Computed values

We ran r²SCAN+rVV10//rev-vdW-DF2 on an adlayer of Cp on Al-terminated NiAl(100) (1.0 nm² cell) (remark: not checked against measurements) and found that its ΔEf per adsorbate at 1.0 nm^-2 vs. CH₄(g) and H₂(g), mean is 4.34 eV, its ΔEf per adsorbate at 2.0 nm^-2 vs. CH₄(g) and H₂(g), mean is 4.38 eV, its ΔEf per adsorbate at 3.0 nm^-2 vs. CH₄(g) and H₂(g), mean is 4.42 eV and its ΔEf per adsorbate at 4.0 nm^-2 vs. CH₄(g) and H₂(g), mean is 5.10 eV.
When a CH₃C adlayer on Al-terminated tetragonal D0₂₃ ZrAl₃(110) (1.47 nm² of surface per periodic cell) is calculated with r²SCAN+rVV10//rev-vdW-DF2 (remark: not checked against measurements; the surface itself rearranges; may be too high, as it was run without spin), the ΔEf per adsorbate at 8.2 nm^-2 vs. CH₄(g) and H₂(g), mean is 2.57 eV, the ΔEf per adsorbate at 8.8 nm^-2 vs. CH₄(g) and H₂(g), mean is 2.65 eV and the ΔEf per adsorbate at 10.2 nm^-2 vs. CH₄(g) and H₂(g), mean is 2.78 eV.